First-principles data

InGaZnO4 (IGZO) [P2/m, No. 10], Zn on the Ga site paired with a Li-on-Zn substitution, Ga and Zn ordered in rows, charge +1, spin 3/2, about C1 symmetry, nucleus: O with 1 Ga at 1.92 Å, 1 Li at 2.00 Å and 1 Zn at 2.05 Å, 3.34 Å from the atom with the most spin
functional: HSE06
¹⁷O Fermi contact term: -16.8 MHz
axial component of the ¹⁷O hyperfine tensor, (A∥ − A_iso)/2: -41.7 MHz
¹⁷O quadrupole coupling constant: -13.3 MHz
electric field gradient asymmetry parameter: 0.33
net unpaired spin inside the atomic Voronoi polyhedron: 0.825 electrons
integrated s spin density inside the atomic PAW sphere: 0.012 electrons

α-cristobalite SiO2(101) at a hydroxyl coverage of 4.9 nm⁻² (one OH per silanol Si), reaction Ga-O-H* + ZnEt2 → Ga-O-ZnEt* + C2H6 (next cycle's ligand exchange; following O-H* + GaMe3 → O-GaMe2* + CH4 and then O-GaMe2* + H2O → O-GaMe(OH)* + CH4 and then O-GaMe(OH)* + H2O → O-Ga(OH)2* + CH4; the grafted Ga is bonded to one O and one OH of the surface), lateral cell size 1.63 nm²
functional: rev-vdW-DF2//r2SCAN+rVV10
remark: not checked against measurements; the starting surface has a lower form
binding energy of the reactant to the surface (negative if bound): -0.58 eV
overall reaction energy ΔE (isolated reactants → isolated products): -1.24 eV
net energy change for adsorption plus surface reaction, starting from separated reactants and excluding product desorption: -1.51 eV
energy of desorption of the volatile reaction product: 0.27 eV

zinc-blende SiGe [F-43m], Sn on Ge's site next to a vacancy of Si, an ordered alloy, charge 0, spin 1, about C3v symmetry, nucleus: Si with 4 Ge at 2.40 Å, 6.09 Å from the atom with the most spin, mean of 6 alike
functional: HSE06
remark: the ground state is unsure; probably depends on the cell's size; the isotropic part lacks core polarization
smallest-magnitude principal value of the ²⁹Si hyperfine tensor: -1.65 MHz
intermediate-magnitude principal value of the ²⁹Si hyperfine tensor: -1.77 MHz
silicon-29 hyperfine interaction along the principal axis of strongest coupling: -4.49 MHz

SiO2/Si(001) (model 2), Si dangling bond (backed by three Si, a centre of the Pb family) with added F near the interface, 1.3 angstroms inside the silicon from interface 2
functional: HSE06
remark: one site in one model; the site was built around H, so may be tight; a lower structure may be missing; not checked against measurements
energy gained on binding F from an interstitial site 7.2 Å deep in the Si (positive if bound), with E_F at the Si valence-band maximum: 2.29 eV
binding energy relative to interstitial F at a depth of 7.2 Å in the Si (positive if bound) with the Fermi level at Si midgap: 2.85 eV
BE vs. interstitial F at depth 7.2 Å in Si (E_F at Si CB edge, positive = bound): 2.29 eV